Computed values

1. O3 adsorbed on a fluorinated MgO(111) surface with 13.1 F per nm² in bridging sites, intact molecule, surface coverage 1.09 nm^-2: r2SCAN+rVV10 shortest non-bonded adsorbate O to surface Mg distance 3.55 Å, largest change in O-O bond length on adsorption 0.001 Å